Simulation summary

FeWO4 (Cmmm); r²SCAN+U shifted to the HSE06 gap; na(589 nm) 2.90; refractive index n along [010] at λ = 589 nm 2.87; refractive index nc at 589 nm 2.71; vs observed: FeWO4 (ferberite, P2/c): refractive index = 2.4 (at 671 nm)